First-principles data

GeH₂(GeH₃)-H germanium model cluster with its Ge-H bond oxidized by H₂O₂ + NH₃ in aqueous solution, 1 mol dm⁻³ preassociated etchant, 3 further water molecules treated explicitly, oxidation in one elementary step | ωB97M-V/SMD//B3LYP-D4 (remark: this method missed its lab check; probably too high, as this functional overestimates saddles with a long O-O bond) | TS free energy vs. isolated reactants (Ge-O and H-O made, Ge-H and O-O broken, with H transfer) at 25 °C 160.1 kJ/mol
Ti–O bond scission in aqueous Ti(OH)₃-OTi(OH)₃, a molecular model of TiO₂, by H2O with the aid of NH₃, hydrolysis reaction, 3 additional explicit waters, etchant concentration 1 mol/L | PBE0-D3(BJ)/SMD//B3LYP-D4 (remark: this method missed its lab check; includes the metal's uptake of water; the metal may hold too few waters; forms with a further bridge, which can be much lower, were left out) | G(TS) − ΣG(isolated reactants) for Ti–O bond cleavage at 25 °C 33.5 kJ/mol
the aqueous cleavage of the Si-Br bond of Si(SiH3)3-Br (a cluster model of silicon after a halogen's etch) by water, no further explicit waters, etchant at 1 mol/L, direct path with no adduct | ωB97M-V/SMD//B3LYP-D4 (remark: this method missed its lab check; no saddle was found, so a constrained structure stands in for it) | Gibbs free energy of the transition state (Si–O formation, Si–Br cleavage) relative to the separated reactants at 25 °C 103.3 kJ/mol
the aqueous cleavage of the Si-Si bond of SiH3-SiH3 (a cluster model of silicon) by HF, 1 further explicit water, etchant at 1 mol/L, direct path with no adduct | ωB97M-V/C-PCM//B3LYP-D4 (remark: this method missed its lab check; a structure keeps a stray imaginary mode) | ΔG_TS vs. isolated reactants (Si–F formation + Si–Si scission + 2 H transfers, T = 25 °C) 173.1 kJ/mol
Y-O bond breaking by acid hydrolysis (H₃O⁺, aqueous) in the Y(OH)₂(H₂O)-OY(OH)₂(H₂O) cluster model of Y₂O₃, hydrolysis reaction, 3 additional explicit waters, etchant concentration 1 mol/L | r2SCAN-D4/SMD//B3LYP-D4 (remark: this method missed its lab check; includes the metal's uptake of water; the metal may hold too few waters; forms with a further bridge, which can be much lower, were left out) | G(TS) − ΣG(isolated reactants) for Y–O bond cleavage at 25 °C -91.6 kJ/mol | ΔG_PC relative to isolated reactants (T = 25 °C) -103.1 kJ/mol
breaking of the Y-O bond of Y(OH)₂(H₂O)-OSi(OH)₃ by water in aqueous solution (a model cluster for yttrium silicate), hydrolyzed in pure water, 3 more waters included explicitly | ωB97M-V/C-PCM//B3LYP-D4 (remark: this method missed its lab check; includes the metal's uptake of water; the metal may hold too few waters; forms with a further bridge, which can be much lower, were left out) | G(TS) − ΣG(isolated reactants) for Y–O bond cleavage at 25 °C -47.2 kJ/mol
aqueous cleavage of the Hf-O bond of Hf(OH)3-OY(OH)2(H2O) (a cluster model of doped or mixed HfO2) by water, hydrolyzed in pure water, 3 more waters included explicitly | PBE0-D3(BJ)/SMD//B3LYP-D4 (remark: this method missed its lab check; includes the metal's uptake of water; the metal may hold too few waters; forms with a further bridge, which can be much lower, were left out) | G(TS) − ΣG(isolated reactants) for Hf–O bond cleavage at 25 °C -40.8 kJ/mol | ΔG_PC relative to isolated reactants (T = 25 °C) -62.3 kJ/mol
aqueous cleavage of the In-O bond of In(OH)2(H2O)-OZn(OH)(H2O)2 (a cluster model of an oxide of In, Ga, Zn or Sn, such as IGZO or ITO) by water, hydrolyzed in pure water, 3 more waters included explicitly | ωB97M-V/SMD//B3LYP-D4 (remark: this method missed its lab check; includes the metal's uptake of water; the metal may hold too few waters; forms with a further bridge, which can be much lower, were left out) | G(TS) − ΣG(isolated reactants) for In–O bond cleavage at 25 °C 20.0 kJ/mol | ΔG_PC relative to isolated reactants (T = 25 °C) 1.6 kJ/mol
the aqueous cleavage of the Ta-O bond of TaO(OH)2-OTaO(OH)2 (a cluster model of Ta2O5) by acid hydrolysis with H3O⁺, 2 further explicit waters, etchant at 1 mol/L, hydrolysis | r2SCAN-D4/SMD//B3LYP-D4 (remark: this method missed its lab check; no saddle was found, so a constrained structure stands in for it; includes the metal's uptake of water; the metal may hold too few waters; forms with a further bridge, which can be much lower, were left out) | G(TS) − ΣG(isolated reactants) for Ta–O bond cleavage at 25 °C -25.6 kJ/mol
Ge–Se bond cleavage in GeH₂(OH)-SeGeH₃ (a cluster model of GeSe) by H₃PO₄ in aqueous solution, 3 additional explicit water molecules, 1 M etchant, direct pathway without adduct formation | LC-ωPBE-D3(BJ)/SMD//B3LYP-D4 (remark: this method missed its lab check; no saddle was found, so a constrained structure stands in for it) | Gibbs free energy of the transition state (Ge–O formation, Ge–Se cleavage) relative to the separated reactants at 25 °C 80.9 kJ/mol
In–O bond scission in aqueous In(OH)₂(H₂O)-OIn(OH)₂(H₂O), a molecular model of In₂O₃, by H2O with the aid of NH₃, hydrolysis reaction, 3 additional explicit waters, etchant concentration 1 mol/L | LC-ωPBE-D3(BJ)/SMD//B3LYP-D4 (remark: this method missed its lab check; in ωB97M-V/SMD it lies below a neighboring minimum, so is no barrier from that side; includes the metal's uptake of water; the metal may hold too few waters; forms with a further bridge, which can be much lower, were left out) | G(TS) − ΣG(isolated reactants) for In–O bond cleavage at 25 °C -17.4 kJ/mol
aqueous cleavage of the Al-O bond of [Al(OH)3-OSi(OH)3]⁻ (a cluster model of a silicate of Al) by water, hydrolyzed in pure water, 3 more waters included explicitly | ωB97M-V/C-PCM//B3LYP-D4 (remark: this method missed its lab check; includes the metal's uptake of water; the metal may hold too few waters; forms with a further bridge, which can be much lower, were left out) | G(TS) − ΣG(isolated reactants) for Al–O bond cleavage at 25 °C 49.7 kJ/mol